Calculated properties

orthorhombic NiGe, (100) surface, 8.0 Å film
functional: DFT (PBEsol)
mean NN distance: 2.347 angstrom
vertical distance between the film's topmost and bottommost nuclei: 7.187 angstrom
shortest interatomic distance: 2.309 angstrom

AlB₂P₂As (P3m1), (11-20) surface, 8.3 Å film
functional: DFT (PBEsol)
mean NN distance: 2.048 angstrom
vertical distance between the film's topmost and bottommost nuclei: 8.232 angstrom
shortest interatomic distance: 1.908 angstrom

Pt₃Au (Pm-3m), (111) surface, 4.6 Å film
functional: DFT (PBE)
mean NN distance: 2.777 angstrom
vertical distance between the film's topmost and bottommost nuclei: 2.820 angstrom
shortest interatomic distance: 2.752 angstrom

α-SnS, (010) surface, 4.0 Å film
functional: DFT (PBE)
mean NN distance: 2.560 angstrom
vertical distance between the film's topmost and bottommost nuclei: 1.823 angstrom
shortest interatomic distance: 2.560 angstrom

ordered Al₀.₅Ga₀.₅As (Cm), (010) surface, 6.0 Å film
functional: DFT-LDA
mean NN distance: 2.420 angstrom
vertical distance between the film's topmost and bottommost nuclei: 4.403 angstrom
shortest interatomic distance: 2.395 angstrom

ordered Mg₀.₂₅Cd₀.₂₅Zn₀.₅S (P3m1), (11-20) surface, 7.9 Å film
functional: DFT (PBE)
mean NN distance: 2.344 angstrom
vertical distance between the film's topmost and bottommost nuclei: 6.599 angstrom
shortest interatomic distance: 2.266 angstrom

BaSnPCl (R3m), sheet, 1 layer
functional: rev-vdW-DF2
mean NN distance: 2.902 angstrom
distance between the outermost atomic planes: 5.136 angstrom
cell length a: 4.265 angstrom

NaMoO₂ (R-3m), (11-20) surface, 5.6 Å film
functional: DFT (PBEsol)
mean NN distance: 2.049 angstrom
vertical distance between the film's topmost and bottommost nuclei: 5.003 angstrom
shortest interatomic distance: 1.950 angstrom

PdPtSi₂ (Pmn2₁), (100) surface, 3.6 Å film
functional: DFT (PBE)
mean NN distance: 2.433 angstrom
vertical distance between the film's topmost and bottommost nuclei: 2.578 angstrom
shortest interatomic distance: 2.433 angstrom

ordered Si₁.₅Ge₀.₅C (I-4m2), (100) surface, 9.8 Å film
functional: DFT (PBEsol)
mean NN distance: 1.956 angstrom
vertical distance between the film's topmost and bottommost nuclei: 9.583 angstrom
shortest interatomic distance: 1.808 angstrom

PtF₄ (Fdd2), (100) surface, 7.0 Å film
functional: DFT (PBEsol)
mean NN distance: 1.877 angstrom
vertical distance between the film's topmost and bottommost nuclei: 7.107 angstrom
shortest interatomic distance: 1.845 angstrom

Ta₃B₄ (Immm), (010) surface, 8.2 Å film
functional: DFT (PBEsol)
mean NN distance: 2.029 angstrom
vertical distance between the film's topmost and bottommost nuclei: 6.567 angstrom
shortest interatomic distance: 1.754 angstrom